Calculated properties

According to r2SCAN+D4, CdF2O6S2 [P-3, trigonal] has a K0 of 17 GPa.
At the r2SCAN level, Ga2O5Sr2 [P2_1/c, monoclinic] shows a K0 of 54 GPa.
At the r2SCAN level, HgLi2O4Si [Pc, monoclinic] shows a K0 of 81 GPa.
At the r2SCAN level, Mn3Fe2 [R-3m] shows a K0 of 100 GPa.
According to r2SCAN+rVV10, F2HgMgP2Sr2 [P-4m2, tetragonal] has a K0 of 61 GPa.
According to r2SCAN, diamond (C) has a K0 of 451 GPa. As measured, it has a bulk modulus of 420 GPa (diamond, single crystal).
According to r2SCAN, Ba3Ir4Zn4 [I-43m, cubic] has a K0 of 82 GPa.
According to r2SCAN, HfP2S6 [R3, rhombohedral] has a K0 of 15 GPa.
According to r2SCAN, Ge2Mg2Sr [I4/mmm, tetragonal] has a K0 of 51 GPa.
According to r2SCAN, WPtAg [I4mm] has a K0 of 200 GPa.
According to r2SCAN, Ir4Mn [I4/m, tetragonal] has a K0 of 298 GPa.
According to r2SCAN+U, BInMnO4 [Pnma, orthorhombic] has a K0 of 141 GPa.
According to r2SCAN, GeN4OThY2 [I4/mcm, tetragonal] has a K0 of 184 GPa.
According to r2SCAN+rVV10, CaMgS2 [Fd-3m, cubic] has a K0 of 71 GPa.
At the r2SCAN level, Ag7Po6 [Pmm2, orthorhombic] shows a K0 of 29 GPa.
At the r2SCAN+rVV10 level, CuF2 [Pnnm, orthorhombic] shows a K0 of 55 GPa.